Task: estimate the PBEsol result for monoclinic CaGe₄O₉ [C2].
Answer: electron effective mass m* 0.35 m_e

Task: estimate the HSE06 result for orthorhombic PbSn₃Te₄ [Cmmm] (remark: doubtful).
Answer: electron effective mass m* 0.11 m_e

Task: estimate the r2SCAN result for tetragonal MgAc₂O₄ [I4/mmm].
Answer: electron effective mass m* 0.49 m_e

Q: What does r2SCAN give for rhombohedral RbTlBa₂Br₆ [R3]?
A: The electron effective mass m* is 1.18 m_e.